Task: estimate the r2SCANh+SOC result for Mg2Ge4TeS2Se3 [Cm] (remark: doubtful: it includes the strain energy of another functional's geometry).
Answer: E_mix (ref. Mg2Ge4S3Se3 and Mg2Ge4Te3Se3, both Cm) 10.20 meV atom⁻¹